[r2SCAN meta-GGA] sanmartinite (zinc tungsten oxide), evaluated at temperature T = 600 K: κph ∥ a = 2.5 W/m·K, phonon thermal conductivity along b = 1.6 W/m·K, lattice thermal conductivity along the c axis = 3.4 W/m·K
[r2SCAN meta-GGA] D0a TaNi₃, evaluated at temperature T = 600 K (remark: metallic, and in good metals electrons carry most of the heat; the lattice part leaves out scattering by electrons, so may be too high): κph ∥ a = 4.7 W/m·K, phonon thermal conductivity along b = 5.4 W/m·K, lattice thermal conductivity along the c axis = 3.8 W/m·K
[r2SCAN+rVV10] rhombohedral Ca₄MgSe₅ (R3̄m), evaluated at temperature T = 600 K: κph ∥ a = 3.1 W/m·K, phonon thermal conductivity along b = 3.1 W/m·K, lattice thermal conductivity along the c axis = 3.6 W/m·K
[r2SCAN+rVV10] hexagonal WSeS (tungsten sulfide selenide) (P6̄m2), evaluated at temperature T = 600 K: κph ∥ a = 52 W/m·K, phonon thermal conductivity along b = 52 W/m·K, lattice thermal conductivity along the c axis = 0.64 W/m·K
[r2SCAN meta-GGA] triclinic RbNa₅Be₈O₁₁ (P1̄), evaluated at temperature T = 300 K: κph ∥ a = 1.9 W/m·K, phonon thermal conductivity along b = 1.8 W/m·K, lattice thermal conductivity along the c axis = 0.91 W/m·K
[r2SCAN meta-GGA] orthorhombic ScNbCo₂Bi₂ (Pmn2₁), evaluated at temperature T = 300 K: κph ∥ a = 11 W/m·K, phonon thermal conductivity along b = 9.6 W/m·K, lattice thermal conductivity along the c axis = 12 W/m·K
[r2SCAN meta-GGA] monoclinic CaGeO₃ (calcium metagermanate) (C2/c), evaluated at temperature T = 300 K: κph ∥ a = 4.4 W/m·K, phonon thermal conductivity along b = 3.7 W/m·K, lattice thermal conductivity along the c axis = 6.3 W/m·K
[r2SCAN meta-GGA] GSO (gadolinium orthosilicate), evaluated at temperature T = 600 K: κph ∥ a = 1.3 W/m·K, phonon thermal conductivity along b = 1.2 W/m·K, lattice thermal conductivity along the c axis = 1.2 W/m·K